{"formula": "(110) BaSr2CrF8 surface", "sg": "P-1", "case": "3.5 Å slab", "xc": "r2SCAN", "electron affinity [eV]": 2.13}
{"formula": "tristrontium dibismuthide (Sr3Bi2)", "sg": "R-3c", "case": "(0001) face, 10.8 Å slab", "xc": "PBEsol", "electron affinity [eV]": 2.01}
{"formula": "(100) Ga2AlP3 surface", "sg": "C2", "case": "17.3 Å slab", "xc": "HSE06@PBE", "electron affinity [eV]": 4.03}
{"formula": "(001) CaMgGe surface", "sg": "P4/nmm", "case": "14.6 Å slab", "xc": "HSE12s", "electron affinity [eV]": 1.71}